DFT results

Within r2SCAN+U, potassium nickel palladium fluoride (K2NiPdF6) (C2/m) (remark: the magnetic order is undecided) is found to have a net magnetization of 0.10 μ_B/atom. Within r2SCAN+rVV10, Tl4HgSeS2 (Ibam) is found to have a net magnetization of 0.00 μ_B/atom. Within DFT (r2SCAN), AgTiO2F (Pnma) is found to have a net magnetization of 0.00 μ_B/atom. Within DFT (r2SCAN), lanthanum ruthenium vanadium oxide (La2RuVO6) (P2_1/c) is found to have a net magnetization of 0.10 μ_B/atom. Li2Fe3SbO8 (Cm) was studied in hybrid DFT (HSE06), where its net magnetization equals 0.36 μ_B/atom. CrOF (Pmn2_1) was studied in r2SCAN+U, where its net magnetization equals 0.00 μ_B/atom. Ba2BiTaO6 (R-3) was studied in hybrid DFT (HSE06), where its net magnetization equals 0.00 μ_B/atom. Measurements on Y2Fe17 (R-3m) find a saturation moment per atom of 1.79 μB (Th2Zn17 type). Within DFT (r2SCAN), rhombohedral Y2Fe17 (R-3m) is found to have a net magnetization of 2.26 μ_B/atom. ZrCoSn intermetallic (P-62m) was studied in DFT (PBE), where its net magnetization equals 0.00 μ_B/atom. Within DFT (r2SCAN), CoSnSb (Pmn21) is found to have a net magnetization of 0.00 μ_B/atom. Within DFT (PBE), YBS3 (Pna21) is found to have a net magnetization of 0.00 μ_B/atom. thorium tin telluride (Th3Sn2Te2) (I2_13) was studied in DFT (PBE), where its net magnetization equals 0.00 μ_B/atom. Within r2SCAN+rVV10, CaZrF6 (calcium zirconium hexafluoride) (P4_2/m) is found to have a net magnetization of 0.00 μ_B/atom. barium mercury germanide (Ba2HgGe) (Fm-3m) was studied in DFT (r2SCAN), where its net magnetization equals 0.00 μ_B/atom. Within DFT (r2SCAN), barium cadmium silicide (BaCdSi) (P-6m2) is found to have a net magnetization of 0.00 μ_B/atom. MnBe4Al (F-43m) was studied in DFT (r2SCAN), where its net magnetization equals 0.00 μ_B/atom.